Computed values

calcite-type AlBO3, Ge substitutional on B, 1 out of 8 by mBJ → calculated widest gap near the Fermi level 4.080 eV, calculated gap between filled and empty levels 2.018 eV